First-principles data

We ran HSE06-D3(BJ)//r²SCAN+rVV10 with a ωB97M-V cluster correction on the etch step (*O)2SiF2 + CF4(g) → (*O)SiF3 + *OCF3 (CF4 breaking the Si-O back bond; once the site has reacted with 1 HF) on amorphous SiO2 with 4.1 OH per nm² (at the Si that starts bonded to F at 1.57, F at 1.58, O at 1.60 and O at 1.61 Å, whose 1.61 Å bond breaks, 1.45 nm² cell) (remark: r2SCAN+rVV10 missed its lab check on barriers; one patch of a glass that a learned potential made; one site of one small amorphous model; the surface is metastable, as it has a lower form) and found that its activation barrier (from the adsorbed state) is 3.06 eV, its transition-state energy (relative to the separated reactants) is 2.86 eV, its reverse barrier is 3.17 eV and its overall barrier (largest rise from any state to a later one) is 3.06 eV. When the etch step (*Si)3SiF + CF3(g) → (*Si)2SiF(CF3) + *Si• (CF3• breaking the Si-Si back bond) on Si(111) whose top-layer Si atoms each carry one F (periodic surface cell, 1.15 nm² in area) is calculated with HSE06-D3(BJ)//r²SCAN+rVV10 with a CCSD(T) cluster correction (remark: this method missed its lab check on barriers; semilocal DFT tends to lower or remove radicals' barriers), the activation barrier (from the adsorbed state) is 1.02 eV, the transition-state energy (relative to the separated reactants) is 0.90 eV and the overall barrier (largest rise from any state to a later one) is 1.02 eV.